DFT results

Q: What does GGA-PBE give for the (100) surface of Co3NiCu2 (space group C2/m) (6.2 Å film)?
A: The calculated energy band gap is 0.00 eV.

Q: What does PW91 give for Mo$_2$WSi$_6$ (space group Immm)?
A: The calculated energy band gap is 0.00 eV.

Q: What does HSE06@PBE give for a sheet of AlNbN2Br2 (space group Pm) (1 layer)?
A: The calculated energy band gap is 2.42 eV.

Q: What does GGA-PBE give for Ca$_6$As$_3$Br$_2$Cl (space group P31m)?
A: The calculated energy band gap is 2.04 eV.

Task: estimate the PBE+D3(BJ) result for a free-standing 2D crystal of Ti$_2$N$_2$ClBr (space group R3m) (1 layer).
Answer: calculated energy band gap 0.87 eV

Task: estimate the PW91 result for a (0001) film of LiNbO3 (about 9 Å thick, with K for the outermost Li).
Answer: calculated energy band gap 2.06 eV

Task: estimate the DFT-LDA result for Zr2TaNb2N5 (space group Imm2).
Answer: calculated energy band gap 0.00 eV

Task: estimate the HSE06+D3(BJ) result for Al$_4$GaSb$_5$ (space group Imm2).
Answer: calculated energy band gap 1.64 eV
In experiments on Al0.8Ga0.2Sb (alloy, F-43m), the band gap is 1.49 eV (300 K, cast ingot, p-type 8.6e17 to 2.8e18 cm-3, optical).